Computed values

Cl at the [1$\bar{1}$00](11$\bar{2}$2) STGB in hcp Ru (tilt axis [1$\bar{1}$00], boundary plane (11$\bar{2}$2)), solute coverage of one atom per 0.95 nm² by r2SCAN (remark: this method missed its lab check) → energy change on moving the solute from a substitutional site in bulk Ru to the most stable segregation site -0.90 eV